With GGA-PBEsol, we obtain for calcium-doped HfO₂ in the polar Pca2_1 phase, Ca on 3.12% of cation sites with compensating V_O on 1.56% of O sites ((111) film at +2% biaxial strain, one quasi-random Hf31CaO63 cell, uniform polarization reversal through the tetragonal structure) (remark: the same calculation in r2SCAN+rVV10 missed its lab check; the tetragonal structure is no minimum here, so the path may pass by others; real films switch at far lower fields) a theoretical intrinsic coercivity from the steepest slope of the polarization-reversal path, forward of 11.8 MV/cm and an intrinsic coercive field from the maximum slope of the switching path, backward of 8.4 MV/cm.
Calculations on migration of the H interstitial in intermetallic RuAl [Pm3̄m, no. 221] (no tunneling) with r2SCAN+rVV10 + harmonic transition-state theory on rescaled r2SCAN geometries and vibrations (remark: not checked against measurements) yield a log₁₀[D(100 °C)/(m² s⁻¹)] of -8.7, a log₁₀[D(400 °C)/(m² s⁻¹)] of -7.8, a log₁₀[D(800 °C)/(m² s⁻¹)] of -7.3, an Arrhenius activation energy E_a of diffusion at 400 °C of 0.15 eV and a base-10 logarithm of the Arrhenius prefactor for diffusion in m²/s at 400 °C of -6.6.
Calculations on the gas-phase dissociative ionization e⁻ + LuI → Lu⁺ + I + 2 e⁻ with CCSD(T)//ωB97X-D3(BJ) (remark: not checked against measurements; includes a large, rough spin-orbit shift) yield a thermodynamic energy threshold E_thr at 0 K of 9.21 eV.
Calculations on an N vacancy in a stack of amorphous HfO2 and amorphous SiO2 between TiN(001) electrodes with 1.7 more O per nm² (in the electrode's outer plane at interface 1 (with the amorphous HfO2), at a site bonded to 5 Ti, 8.6×10¹³ per cm²) with HSE06 (remark: one site in one model; only its sign was checked against measurements) yield a ΔΦ_B,n (> 0 when the effective work function increases) of -0.08 eV.
Calculations on MoBr* + H* → Mo* + HBr* on an Si-terminated Mo₃Si(110) slab with r2SCAN+rVV10//rev-vdW-DF2 (remark: this method puts whole depositions too far uphill) yield a reaction energy E_rxn, non-interacting separate adsorbates of 1.97 eV.
With r2SCAN+rVV10, we obtain for the reaction Si-O + NH3 → Si-NH2 + H-O of one molecule with one Si-O bond in MgSiO₃ in non-crystalline form (at one 1.63 Å bond picked as typical, with the attacked Si bonded to 4 O, and the leaving O to 2 Si at an angle of 125° to the bond, with the molecule beside it, before it reacts) (remark: a learned potential made the glass; other bonds change too) a Bader charge on the attacked Si atom of 3.23 e, a partial charge (Bader) on the leaving O of -1.65 e, a Bader charge on the N atom of the molecule of -1.32 e and a Bader effective charge of the H atom that undergoes transfer of 0.43 e.
With GGA-PBEsol, we obtain for the band of the O-H stretch of weakly hydrogen-bonded OH bonded to Si (the higher in wavenumber of 2 such; one mode per cell) at the reacting site before the step Hf-O-H* + HfCl4 → Hf-O-HfCl3* + HCl (earlier: HfCl4 binds at O-H and loses Cl as HCl, then H2O replaces the grafted group's Cl with OH, releasing HCl (three times)) on α-cristobalite SiO₂(101) slab bearing 4.9 single silanols (≡Si-OH) per square nanometer of surface (1.6 nm² cell) (remark: such values missed their lab check in r2SCAN+rVV10) a harmonic frequency of 3590 1/cm.
Calculations on the scandium germanide ScGe [Cmcm, no. 63] (r2SCAN structure, axes c < a < b) with LAK + Boltzmann transport with a constant mean free path (remark: the same calculation in r2SCAN missed its lab check; so anisotropic that a polycrystal's value can lie far from the mean) yield an ordinary R_H (B ∥ a, B → 0, 295 K) of -0.623 ×10⁻¹⁰ m³/C, a weak-field ordinary Hall coefficient at 295 K with the magnetic field along the b axis of 1.77 ×10⁻¹⁰ m³/C, an ordinary part of the weak-field Hall coefficient at 295 K for H//c (R_H < 0 if electron-like) of 7.23 ×10⁻¹⁰ m³/C and an ordinary ⟨R_H⟩ (295 K, B → 0, orientation average) of 2.79 ×10⁻¹⁰ m³/C.
With r2SCAN+rVV10, we obtain for β-Si3N4(0001) with 6.0 F and 6.0 NH per nm² (remark: a thin slab's edges, which may be those of its other face) a valence band maximum relative to vacuum of -6.26 eV.
With HSE06 (relaxed in HSE06), we obtain for F_O in a-InGaZnO₄ (cooling rate 3 K/ps) (at an O site originally bonded to Ga at 1.85 Å, Zn at 2.03 Å, Zn at 2.07 Å, Zn at 2.09 Å, Fermi level at the conduction band minimum, against ½F2 and ½O2) (remark: a learned potential made the glass; not checked against measurements; one site in one model) an energy required to form the defect in charge state +1 of -0.73 eV and an energy required to form the defect in charge state -1 of 0.86 eV.
Calculations on the elementary step SiH₂CH₃* + * → SiHCH₃* + H* on tetragonal MoSi₂(112) with Si termination with rev-vdW-DF2 (remark: not checked against measurements) yield a reaction energy E_rxn, non-interacting separate adsorbates of -0.33 eV.
With B2GP-PLYP-D3(BJ)//ωB97X-D3(BJ), we obtain for the gas-phase dissociative ionization e⁻ + AsFBr2 → AsFBr + Br⁺ + 2 e⁻ (remark: not checked against measurements) a thermodynamic energy threshold E_thr at 0 K of 14.34 eV.
With rev-vdW-DF2, we obtain for the transition state for diffusion of H into the Pt(111) surface (the most weakly bound atom of an adsorbed layer of 14.8 H atoms/nm² (7 per cell), with the others left on the surface, between its most stable site up to 2.15 Å deep and that 2.15 to 4.3 Å deep) a height of the hydrogen atom over the uppermost atoms of the pristine surface of -2.28 Å, a closest hydrogen–platinum contact distance of 1.73 Å, a distance from H to its nearest H neighbor in the adlayer of 3.32 Å and a Bader charge on H of -0.01 e.
Calculations on a Zn atom (bonded to 5 O; 3.96 Å from the defect) at an O vacancy (charge +2; the missing O was bonded to 2 In and 2 Zn; nearest metals Zn at 2.3 Å, In at 2.6 Å, Zn at 2.8 Å, In at 2.8 Å and Ga at 3.1 Å) in a-InGaZnO (In:Ga:Zn = 5:1:3) with r²SCAN (remark: such values missed their lab check; a learned potential made the glass; includes a lasting rearrangement of the glass) yield a ⁶⁷Zn quadrupolar coupling constant C_Q of -19.1 MHz and an EFG asymmetry parameter η of 0.45.
With scalar-relativistic MP2, we obtain for an isolated neutral Si–Sb atom pair (lowest electronic state found, classical scattering by the repulsive part of the potential, by centre-of-mass energy) (remark: not checked against measurements; the basis may hold a barely bound electron too tightly) a MTCS at 3000 eV of 0.591 Å².
Calculations on the reaction Si-O + HBr → Si-Br + H-O of one molecule with one Si-O bond in organosilicate glass (SiCOH) with CH2 as a quarter of its bridges (modelled as Si32C16O48H32) (at one 1.64 Å bond picked for a low transition state, with the attacked Si bonded to 3 O and 1 C, and the leaving O to 2 Si at an angle of 135° to the bond) with rev-vdW-DF2 on r2SCAN+rVV10 geometries (remark: not checked against measurements; the glass is a bond-switching model) yield an energy of the pre-reaction complex relative to the gas-phase molecule and the bare glass of -0.06 eV.
With r2SCAN+rVV10, we obtain for the etch step (*Si)2(*SiH)SiF + HF(g) + H2O(g) → (*Si)(*SiH)SiF2 + *SiH + H2O(g) (HF breaking the Si-Si back bond, with H2O as the proton's relay; biaxially strained by +2%) on Si(100)(2×1) with two H atoms per dimer (one on each Si) (1.23 nm² cell) (remark: not checked against measurements) a co-adsorption energy of the two reactant molecules (negative if bound) of -0.95 eV, a reaction energy ΔE_r (free reactants → free products) of -0.96 eV, a reaction energy from separated reactants to adsorbed products of -1.35 eV and an E_des of the gaseous product of 0.39 eV.
With r²SCAN, we obtain for ZrO₂:Gd,Ge (P21/c monoclinic), Gd on 6.25% and Ge on 3.12% of cation sites, compensating vacancies on 1.56% of O sites (stress-free, one quasi-random Zr29Gd2GeO63 cell) a mean strain-clamped static permittivity, electronic plus ionic of 20.0, a lowest principal clamped static permittivity ε^S of 16.9, an intermediate principal static dielectric constant (strain-clamped) of 20.8 and a largest principal static dielectric constant at fixed strain of 22.4.
With transition-state theory on rev-vdW-DF2//r2SCAN+rVV10, we obtain for the reaction Ru(chd)(CO)3 → C9H7O3Ru* + H* (by C-H scission; Ru(chd)(CO)3 = tricarbonyl(1,3-cyclohexadiene)ruthenium) at a full inhibitor layer of acetic acid (bound by AcOH → C2H3O2* + ½ H2; 7.6 per nm²) on bare ruthenium(0001) (1.57 nm² cell, gas at 10 Pa) (remark: not checked against measurements; a surface atom is drawn up, over an unknown barrier; from a constrained structure, not a true saddle; the inhibitors move aside, over an unknown barrier; with estimated vibrations) a log k (base 10, k in s⁻¹) for the surface reaction from the adsorbed state at 250 °C of -46.8.
Calculations on the reaction BuPO3H2 → O2P(OH)Bu* + H* (by O-H scission; BuPO3H2 = butylphosphonic acid) on amorphous Al₂O₃ surface with an OH density of 7.2 nm⁻² (1.11 nm² cell) with r2SCAN+rVV10 (remark: one patch of a glass that a learned potential made; other bonds change too; the slab has a lower form) yield a H–O separation at the saddle point for the bond that forms of 1.27 Å, an O–Al separation at the saddle point for the bond that forms of 1.86 Å, a d_TS(O–H) of the bond cleaved in the reaction of 1.18 Å and a TS imaginary frequency (lower bound) of 524 1/cm.
Calculations on an extra F atom in amorphous MoN (in one cell, at the highest saddle of the easiest endless path, with nearby atoms Mo 2.11, Mo 2.17, Mo 2.23, N 2.25 Å away, without zero-point energy) with PBEsol on rescaled r2SCAN geometries (remark: not checked against measurements; for H in metallic glasses such barriers are mostly above the measured ones; a learned potential made the glass) yield an E_a,perm (per atom, vs. F₂ gas) of -0.54 eV and an E_a for diffusion of 2.72 eV.
Calculations on Si-doped polar orthorhombic ZrO₂ (Pca2₁) with Si on 6.25% of cation sites (clamped to the polar phase's (111) plane at 0% biaxial strain, in its own lowest orientation, one quasi-random Zr30Si2O64 cell) with HSE06 on r2SCAN+rVV10 geometries (remark: not checked against measurements) yield a top of the occupied states relative to that of the polar orthorhombic Pca2_1 film, anion-aligned of 0.00 eV and a CBO with respect to the polar Pca21 film, aligned at the anions of 0.00 eV.
Calculations on interstitial Mo in AlSb [F-43m] with DD-RSH-CAM yield a r_min(Mo–Al), charge state q = +2 of 2.68 Å and a r_min(Mo–Al), charge state q = +1 of 2.63 Å.
With HSE06 ΔSCF on r2SCAN geometries, we obtain for a hydroxyl's O at interstitial H (charge -1; with two electrons trapped on metals) in amorphous In-Ga-Zn oxide (In:Ga:Zn = 2:1:3) (remark: a learned potential made the glass; most sites may ionize in a larger cell; most sites include a lasting rearrangement of the glass; most sites are probably less stable than at charge +1) an O 1s XPS BE shift variability between sites (1 SD, n = 8) of 0.47 eV.
With r²SCAN, we obtain for the point defect Al_B in cubic BN (neutral) a diagonal element of the isotropic on-site force-constant matrix of Al of 39.0 eV/Å².
With r2SCAN-D4//ωB97X-D3(BJ), we obtain for the gas-phase dissociative ionization e⁻ + Ru(dmae) → Ru⁺ + dmae + 2 e⁻ (dmae: 2-dimethylaminoethoxo) (remark: not checked against measurements; a ground state's spin is unsure; an atom's spin-orbit lowering may be too small) a thermodynamic energy threshold E_thr at 0 K of 10.57 eV.
Calculations on gaseous GaF2I⁻ (doublet, anion of: difluoroiodogallium) with ωB97X-D3(BJ) yield a distance between the central Ga atom and a coordinating F atom of 1.818 Å, an internuclear separation R(Ga–I) of 2.629 Å, a F–Ga–F angle of 106 ° and an angle subtended at Ga by F and I of 108 °.
With HSE06 on r2SCAN geometries, we obtain for P-site-doped InP (F-43m) with 7.3×10²⁰ Si atoms per cm³ (3.7% of that sublattice) (periodic array of neutral dopants, at the undoped r2SCAN+rVV10 lattice, no spin-orbit coupling) (remark: this method missed its lab check) a theoretical doping-induced band gap change between the host-like band edges of -0.153 eV.
With r2SCAN+rVV10, we obtain for polar orthorhombic (Pca21) ZrO2 with Ge on 6.25% of the cation sites ((111) film at +2% biaxial strain, one quasi-random Zr30Ge2O64 cell, uniform polarization reversal through the tetragonal structure) (remark: not checked against measurements; the polar phase is strongly distorted; the path passes a structure below both polar states; the tetragonal structure is distorted) a ferroelectric switching barrier of 18.7 meV per formula unit.
With r²SCAN, we obtain for Mn on the Al site at the (112)[11̄0] symmetric tilt grain boundary in θ-CuAl₂ (one solute atom per 0.83 nm²) (remark: not checked against measurements) an E_seg,min (from a substitutional site in bulk CuAl₂, negative if bound) of -0.46 eV.
With r2SCAN+rVV10, we obtain for HfO₂, tetragonal, S.G. P42/nmc, cation sites 6.25% Al and 6.25% Ta (stress-free, one quasi-random Hf28Al2Ta2O64 cell) (remark: the tetragonal cell is distorted, and is tetragonal only on average) a volume per cation of 33.21 Å^3.
With B2GP-PLYP-D3(BJ)//ωB97X-D3(BJ), we obtain for the gas-phase dissociative ionization e⁻ + c-C5F10 → C5F9 (SMILES F[C]1C(F)(F)C(F)(F)C(F)(F)C1(F)F) + F⁺ + 2 e⁻ (parent molecule: decafluorocyclopentane) (remark: this method's mean absolute error is over its lab check's limit) a thermodynamic energy threshold E_thr at 0 K of 22.04 eV.